Simulation summary

Cu3CoCl2F6 (space group C2/m) | r2SCAN+U | magnitude of the Cl quadrupole coupling constant: 26.5 MHz | maximum chlorine nuclear quadrupole resonance (NQR) frequency: 13.5 MHz
cobalt ruthenium oxide (CoRuO4) (space group P2_1/c) | r2SCAN+U | G-modulus: 99.2 GPa | modulus of elasticity in tension: 258 GPa | transverse contraction ratio: 0.30 | density: 6.04 g/cm3 | bulk modulus: 211 GPa | universal anisotropy: 1.6